First-principles data

formula  symmetry  functional  remark  result  lab value
triclinic SmHfZr₄GeNbO₁₆  P1, no. 1  r²SCAN  -  BTE-calculated LTC along the a axis at room temperature using r2SCAN 2.62 W/m-K; lattice thermal cond. κ_latt ∥ b (T = 300 K, r2SCAN, Boltzmann eq.) 2.41 W/m-K; c-axis phonon thermal conductivity κph at room temperature (Boltzmann transport equation, r²SCAN meta-GGA) 1.22 W/m-K; r2SCAN BTE mean free path Λ50 at 50% thermal conductivity accumulation at room temperature 3.6 nm; average LTC at room temperature excluding isotope scattering, from r2SCAN Boltzmann transport calculations 2.09 W/m-K; four-phonon contribution to the total scattering rate of heat-carrying phonons at room temperature (BTE, r2SCAN) 11.2 %  -
orthorhombic AcHO  Pnma, no. 62  r²SCAN  -  BTE-calculated LTC along the a axis at room temperature using r2SCAN 6.39 W/m-K; lattice thermal cond. κ_latt ∥ b (T = 300 K, r2SCAN, Boltzmann eq.) 9.95 W/m-K; c-axis phonon thermal conductivity κph at room temperature (Boltzmann transport equation, r²SCAN meta-GGA) 9.03 W/m-K; r2SCAN BTE mean free path Λ50 at 50% thermal conductivity accumulation at room temperature 34.6 nm; average LTC at room temperature excluding isotope scattering, from r2SCAN Boltzmann transport calculations 8.46 W/m-K; four-phonon contribution to the total scattering rate of heat-carrying phonons at room temperature (BTE, r2SCAN) 6.5 %  -
triclinic KZnCrO₄F  P1̄, no. 2  r²SCAN  -  BTE-calculated LTC along the a axis at room temperature using r2SCAN 1.76 W/m-K; lattice thermal cond. κ_latt ∥ b (T = 300 K, r2SCAN, Boltzmann eq.) 1.57 W/m-K; c-axis phonon thermal conductivity κph at room temperature (Boltzmann transport equation, r²SCAN meta-GGA) 1.93 W/m-K; r2SCAN BTE mean free path Λ50 at 50% thermal conductivity accumulation at room temperature 6.1 nm; average LTC at room temperature excluding isotope scattering, from r2SCAN Boltzmann transport calculations 1.74 W/m-K; four-phonon contribution to the total scattering rate of heat-carrying phonons at room temperature (BTE, r2SCAN) 14.8 %  -
MnGeO4  P2/c  r²SCAN  without scattering by spins  BTE-calculated LTC along the a axis at room temperature using r2SCAN 28.52 W/m-K; lattice thermal cond. κ_latt ∥ b (T = 300 K, r2SCAN, Boltzmann eq.) 27.82 W/m-K; c-axis phonon thermal conductivity κph at room temperature (Boltzmann transport equation, r²SCAN meta-GGA) 32.22 W/m-K; average LTC at room temperature excluding isotope scattering, from r2SCAN Boltzmann transport calculations 30.22 W/m-K; max. principal κL (300 K, BTE, r2SCAN) 33.22 W/m-K  -
triclinic Al₆WO₁₂  P1, no. 1  r²SCAN  -  BTE-calculated LTC along the a axis at room temperature using r2SCAN 9.83 W/m-K; lattice thermal cond. κ_latt ∥ b (T = 300 K, r2SCAN, Boltzmann eq.) 9.54 W/m-K; c-axis phonon thermal conductivity κph at room temperature (Boltzmann transport equation, r²SCAN meta-GGA) 8.44 W/m-K; r2SCAN BTE mean free path Λ50 at 50% thermal conductivity accumulation at room temperature 87.1 nm; average LTC at room temperature excluding isotope scattering, from r2SCAN Boltzmann transport calculations 8.99 W/m-K; four-phonon contribution to the total scattering rate of heat-carrying phonons at room temperature (BTE, r2SCAN) 2.9 %  -
Mg2SnSiN4  I-42m  r²SCAN  -  BTE-calculated LTC along the a axis at room temperature using r2SCAN 53.08 W/m-K; lattice thermal cond. κ_latt ∥ b (T = 300 K, r2SCAN, Boltzmann eq.) 53.08 W/m-K; c-axis phonon thermal conductivity κph at room temperature (Boltzmann transport equation, r²SCAN meta-GGA) 41.86 W/m-K; r2SCAN BTE mean free path Λ50 at 50% thermal conductivity accumulation at room temperature 213.5 nm; average LTC at room temperature excluding isotope scattering, from r2SCAN Boltzmann transport calculations 55.24 W/m-K; four-phonon contribution to the total scattering rate of heat-carrying phonons at room temperature (BTE, r2SCAN) 1.6 %  -
orthorhombic MgScCrS₄  Imma, no. 74  r²SCAN  without scattering by spins  BTE-calculated LTC along the a axis at room temperature using r2SCAN 13.96 W/m-K; lattice thermal cond. κ_latt ∥ b (T = 300 K, r2SCAN, Boltzmann eq.) 13.21 W/m-K; c-axis phonon thermal conductivity κph at room temperature (Boltzmann transport equation, r²SCAN meta-GGA) 13.09 W/m-K; average LTC at room temperature excluding isotope scattering, from r2SCAN Boltzmann transport calculations 13.53 W/m-K; max. principal κL (300 K, BTE, r2SCAN) 13.96 W/m-K  -
PbSn2GeTe4  Cm  r²SCAN+rVV10  -  BTE-calculated LTC along the a axis at room temperature using r2SCAN 0.87 W/m-K; lattice thermal cond. κ_latt ∥ b (T = 300 K, r2SCAN, Boltzmann eq.) 1.16 W/m-K; c-axis phonon thermal conductivity κph at room temperature (Boltzmann transport equation, r²SCAN meta-GGA) 1.04 W/m-K; r2SCAN BTE mean free path Λ50 at 50% thermal conductivity accumulation at room temperature 9.5 nm; average LTC at room temperature excluding isotope scattering, from r2SCAN Boltzmann transport calculations 1.04 W/m-K; four-phonon contribution to the total scattering rate of heat-carrying phonons at room temperature (BTE, r2SCAN) 12.3 %  -
monoclinic Pd₃SnO₈  Pm, no. 6  r²SCAN  -  BTE-calculated LTC along the a axis at room temperature using r2SCAN 20.39 W/m-K; lattice thermal cond. κ_latt ∥ b (T = 300 K, r2SCAN, Boltzmann eq.) 67.94 W/m-K; c-axis phonon thermal conductivity κph at room temperature (Boltzmann transport equation, r²SCAN meta-GGA) 23.53 W/m-K; r2SCAN BTE mean free path Λ50 at 50% thermal conductivity accumulation at room temperature 96.5 nm; average LTC at room temperature excluding isotope scattering, from r2SCAN Boltzmann transport calculations 39.67 W/m-K; four-phonon contribution to the total scattering rate of heat-carrying phonons at room temperature (BTE, r2SCAN) 3.7 %  -
monoclinic Tb₂OBr₃  C2/m, no. 12  r²SCAN+rVV10  -  BTE-calculated LTC along the a axis at room temperature using r2SCAN 1.05 W/m-K; lattice thermal cond. κ_latt ∥ b (T = 300 K, r2SCAN, Boltzmann eq.) 4.60 W/m-K; c-axis phonon thermal conductivity κph at room temperature (Boltzmann transport equation, r²SCAN meta-GGA) 1.51 W/m-K; r2SCAN BTE mean free path Λ50 at 50% thermal conductivity accumulation at room temperature 21.4 nm; average LTC at room temperature excluding isotope scattering, from r2SCAN Boltzmann transport calculations 2.67 W/m-K; four-phonon contribution to the total scattering rate of heat-carrying phonons at room temperature (BTE, r2SCAN) 5.5 %  -
triclinic ordered Mg₀.₅Hg₀.₁₂₅Cd₀.₂₅Zn₀.₁₂₅Sb₂  P1, no. 1  r²SCAN+rVV10  -  BTE-calculated LTC along the a axis at room temperature using r2SCAN 0.31 W/m-K; lattice thermal cond. κ_latt ∥ b (T = 300 K, r2SCAN, Boltzmann eq.) 0.37 W/m-K; c-axis phonon thermal conductivity κph at room temperature (Boltzmann transport equation, r²SCAN meta-GGA) 0.56 W/m-K; r2SCAN BTE mean free path Λ50 at 50% thermal conductivity accumulation at room temperature 6.6 nm; average LTC at room temperature excluding isotope scattering, from r2SCAN Boltzmann transport calculations 0.41 W/m-K; four-phonon contribution to the total scattering rate of heat-carrying phonons at room temperature (BTE, r2SCAN) 29.1 %  -
Al3CrS6  R3  r²SCAN  without scattering by spins  BTE-calculated LTC along the a axis at room temperature using r2SCAN 7.79 W/m-K; lattice thermal cond. κ_latt ∥ b (T = 300 K, r2SCAN, Boltzmann eq.) 7.79 W/m-K; c-axis phonon thermal conductivity κph at room temperature (Boltzmann transport equation, r²SCAN meta-GGA) 5.32 W/m-K; average LTC at room temperature excluding isotope scattering, from r2SCAN Boltzmann transport calculations 7.00 W/m-K; max. principal κL (300 K, BTE, r2SCAN) 7.79 W/m-K  -
trigonal Li₂LuYFe₂H₁₂  P3m1, no. 156  r²SCAN  -  BTE-calculated LTC along the a axis at room temperature using r2SCAN 7.22 W/m-K; lattice thermal cond. κ_latt ∥ b (T = 300 K, r2SCAN, Boltzmann eq.) 7.22 W/m-K; c-axis phonon thermal conductivity κph at room temperature (Boltzmann transport equation, r²SCAN meta-GGA) 5.43 W/m-K; r2SCAN BTE mean free path Λ50 at 50% thermal conductivity accumulation at room temperature 44.7 nm; average LTC at room temperature excluding isotope scattering, from r2SCAN Boltzmann transport calculations 6.64 W/m-K; four-phonon contribution to the total scattering rate of heat-carrying phonons at room temperature (BTE, r2SCAN) 6.0 %  -
monoclinic CuNb₃O₈  P2₁/c, no. 14  r²SCAN  -  BTE-calculated LTC along the a axis at room temperature using r2SCAN 1.89 W/m-K; lattice thermal cond. κ_latt ∥ b (T = 300 K, r2SCAN, Boltzmann eq.) 2.44 W/m-K; c-axis phonon thermal conductivity κph at room temperature (Boltzmann transport equation, r²SCAN meta-GGA) 1.67 W/m-K; r2SCAN BTE mean free path Λ50 at 50% thermal conductivity accumulation at room temperature 15.1 nm; average LTC at room temperature excluding isotope scattering, from r2SCAN Boltzmann transport calculations 1.96 W/m-K; four-phonon contribution to the total scattering rate of heat-carrying phonons at room temperature (BTE, r2SCAN) 13.5 %  -
Be2Ge2As3P  C2  r²SCAN  -  BTE-calculated LTC along the a axis at room temperature using r2SCAN 40.49 W/m-K; lattice thermal cond. κ_latt ∥ b (T = 300 K, r2SCAN, Boltzmann eq.) 41.74 W/m-K; c-axis phonon thermal conductivity κph at room temperature (Boltzmann transport equation, r²SCAN meta-GGA) 41.20 W/m-K; r2SCAN BTE mean free path Λ50 at 50% thermal conductivity accumulation at room temperature 298.6 nm; average LTC at room temperature excluding isotope scattering, from r2SCAN Boltzmann transport calculations 44.93 W/m-K; four-phonon contribution to the total scattering rate of heat-carrying phonons at room temperature (BTE, r2SCAN) 5.3 %  -
BaSrHgGe  P4/nmm  r²SCAN  -  BTE-calculated LTC along the a axis at room temperature using r2SCAN 0.68 W/m-K; lattice thermal cond. κ_latt ∥ b (T = 300 K, r2SCAN, Boltzmann eq.) 0.68 W/m-K; c-axis phonon thermal conductivity κph at room temperature (Boltzmann transport equation, r²SCAN meta-GGA) 0.55 W/m-K; r2SCAN BTE mean free path Λ50 at 50% thermal conductivity accumulation at room temperature 4.1 nm; average LTC at room temperature excluding isotope scattering, from r2SCAN Boltzmann transport calculations 0.64 W/m-K; four-phonon contribution to the total scattering rate of heat-carrying phonons at room temperature (BTE, r2SCAN) 14.4 %  -
α-AlF₃  R3̄c, no. 167  r²SCAN  -  BTE-calculated LTC along the a axis at room temperature using r2SCAN 18.15 W/m-K; lattice thermal cond. κ_latt ∥ b (T = 300 K, r2SCAN, Boltzmann eq.) 18.15 W/m-K; c-axis phonon thermal conductivity κph at room temperature (Boltzmann transport equation, r²SCAN meta-GGA) 25.34 W/m-K; r2SCAN BTE mean free path Λ50 at 50% thermal conductivity accumulation at room temperature 12.6 nm; average LTC at room temperature excluding isotope scattering, from r2SCAN Boltzmann transport calculations 20.55 W/m-K; four-phonon contribution to the total scattering rate of heat-carrying phonons at room temperature (BTE, r2SCAN) 7.4 %  AlF3 (phase not stated): thermal conductivity 0.31 W/(m K) (cross-plane, 0.194-0.544 um film on sapphire)
monoclinic CoV₂Se₄  C2/m, no. 12  r²SCAN  without scattering by spins  BTE-calculated LTC along the a axis at room temperature using r2SCAN 2.73 W/m-K; lattice thermal cond. κ_latt ∥ b (T = 300 K, r2SCAN, Boltzmann eq.) 4.29 W/m-K; c-axis phonon thermal conductivity κph at room temperature (Boltzmann transport equation, r²SCAN meta-GGA) 3.79 W/m-K; average LTC at room temperature excluding isotope scattering, from r2SCAN Boltzmann transport calculations 3.69 W/m-K; max. principal κL (300 K, BTE, r2SCAN) 4.29 W/m-K  -
tetragonal AgMg₂GaSe₄  I4̄2m, no. 121  r²SCAN+rVV10  -  BTE-calculated LTC along the a axis at room temperature using r2SCAN 2.44 W/m-K; lattice thermal cond. κ_latt ∥ b (T = 300 K, r2SCAN, Boltzmann eq.) 2.44 W/m-K; c-axis phonon thermal conductivity κph at room temperature (Boltzmann transport equation, r²SCAN meta-GGA) 2.27 W/m-K; r2SCAN BTE mean free path Λ50 at 50% thermal conductivity accumulation at room temperature 55.9 nm; average LTC at room temperature excluding isotope scattering, from r2SCAN Boltzmann transport calculations 2.42 W/m-K; four-phonon contribution to the total scattering rate of heat-carrying phonons at room temperature (BTE, r2SCAN) 24.8 %  -
orthorhombic CuAuWTe₄  Ama2, no. 40  r²SCAN+rVV10  -  BTE-calculated LTC along the a axis at room temperature using r2SCAN 2.55 W/m-K; lattice thermal cond. κ_latt ∥ b (T = 300 K, r2SCAN, Boltzmann eq.) 2.35 W/m-K; c-axis phonon thermal conductivity κph at room temperature (Boltzmann transport equation, r²SCAN meta-GGA) 1.02 W/m-K; r2SCAN BTE mean free path Λ50 at 50% thermal conductivity accumulation at room temperature 61.3 nm; average LTC at room temperature excluding isotope scattering, from r2SCAN Boltzmann transport calculations 1.99 W/m-K; four-phonon contribution to the total scattering rate of heat-carrying phonons at room temperature (BTE, r2SCAN) 12.0 %  -
monoclinic BaCaFeN₂  C2/m, no. 12  r²SCAN  without scattering by spins  BTE-calculated LTC along the a axis at room temperature using r2SCAN 7.49 W/m-K; lattice thermal cond. κ_latt ∥ b (T = 300 K, r2SCAN, Boltzmann eq.) 6.32 W/m-K; c-axis phonon thermal conductivity κph at room temperature (Boltzmann transport equation, r²SCAN meta-GGA) 5.67 W/m-K; average LTC at room temperature excluding isotope scattering, from r2SCAN Boltzmann transport calculations 6.24 W/m-K; max. principal κL (300 K, BTE, r2SCAN) 7.52 W/m-K  -
MgZnSeS  P3m1  r²SCAN  -  BTE-calculated LTC along the a axis at room temperature using r2SCAN 18.91 W/m-K; lattice thermal cond. κ_latt ∥ b (T = 300 K, r2SCAN, Boltzmann eq.) 18.91 W/m-K; c-axis phonon thermal conductivity κph at room temperature (Boltzmann transport equation, r²SCAN meta-GGA) 13.61 W/m-K; r2SCAN BTE mean free path Λ50 at 50% thermal conductivity accumulation at room temperature 106.8 nm; average LTC at room temperature excluding isotope scattering, from r2SCAN Boltzmann transport calculations 18.01 W/m-K; four-phonon contribution to the total scattering rate of heat-carrying phonons at room temperature (BTE, r2SCAN) 13.5 %  -
orthorhombic SiS2  Ibam  r²SCAN+rVV10  -  BTE-calculated LTC along the a axis at room temperature using r2SCAN 1.08 W/m-K; lattice thermal cond. κ_latt ∥ b (T = 300 K, r2SCAN, Boltzmann eq.) 1.22 W/m-K; c-axis phonon thermal conductivity κph at room temperature (Boltzmann transport equation, r²SCAN meta-GGA) 34.77 W/m-K; r2SCAN BTE mean free path Λ50 at 50% thermal conductivity accumulation at room temperature 28.3 nm; average LTC at room temperature excluding isotope scattering, from r2SCAN Boltzmann transport calculations 12.58 W/m-K; four-phonon contribution to the total scattering rate of heat-carrying phonons at room temperature (BTE, r2SCAN) 21.0 %  -
monoclinic ScP₃O₉  Cc, no. 9  r²SCAN  -  BTE-calculated LTC along the a axis at room temperature using r2SCAN 1.72 W/m-K; lattice thermal cond. κ_latt ∥ b (T = 300 K, r2SCAN, Boltzmann eq.) 1.58 W/m-K; c-axis phonon thermal conductivity κph at room temperature (Boltzmann transport equation, r²SCAN meta-GGA) 1.69 W/m-K; r2SCAN BTE mean free path Λ50 at 50% thermal conductivity accumulation at room temperature 8.9 nm; average LTC at room temperature excluding isotope scattering, from r2SCAN Boltzmann transport calculations 1.59 W/m-K; four-phonon contribution to the total scattering rate of heat-carrying phonons at room temperature (BTE, r2SCAN) 34.6 %  -